Q: What does GW (G0W0 from r²SCAN) give for SrPbSnO4 [Cmcm]?
A: The computed smallest direct gap is 4.159 eV.

Task: estimate the PET-OMat-S (machine-learned potential) result for tetragonal CoIrLu2 [P4/mmm].
Answer: shear modulus (Hill average) 56.98 GPa, Young's modulus (Hill average) 147.9 GPa, elastic constant C11 195.9 GPa, elastic constant C12 83.11 GPa, elastic constant C13 83.88 GPa and elastic constant C33 205.0 GPa

Q: What does PBEsol give for orthorhombic MnS4Y2 [Cmc21] (ferromagnetically ordered)?
A: The density of states within about 0.4 eV of the Fermi level is 0.225 states/eV per atom, the spin polarisation near the Fermi level is 80.03 % and the largest spin moment on one atom is 4.108 μB.

Task: estimate the r²SCAN+rVV10 result for cubic AlHfIr2 [Fm-3m].
Answer: volume 15.5 Å³ per atom

Q: What does r2SCAN give for monoclinic Al10AsIn2P7Sb4 [Cm]?
A: The formation energy is -0.43 eV per atom.

Task: estimate the r²SCAN+SOC result for rhombohedral BIn4P5 [R3m] (using the Ga4BP5 cell parameters).
Answer: computed band gap 0.00 eV

Q: What does PBEsol give for tetragonal Ba2Mn3O2Sb2 [I4/mmm]?
A: The computed band gap is 0.00 eV.

Q: What does PBEsol give for Ba2ZnAl [Imm2] (remark: doubtful)?
A: The density of states within about 0.2 eV of the Fermi level is 0.746 states/eV per atom.

Task: estimate the BEEF-vdW result for Cd3Sn2Se3TeS [Cm].
Answer: electron effective mass 0.39 electron masses

Q: What does r²SCAN+D3(BJ)-ATM give for Al5GaN5As [P1]?
A: The computed smallest direct gap is 1.537 eV.

Task: estimate the WC result for monoclinic ordered CuIn0.5Al0.5Se2 [C2] (remark: doubtful: it includes the strain energy of another functional's geometry).
Answer: energy relative to the I-42m order -1.750 meV/atom

Task: estimate the RPA@r²SCAN result for tetragonal AuInSc2 [P4/mmm].
Answer: formation energy -0.63 eV per atom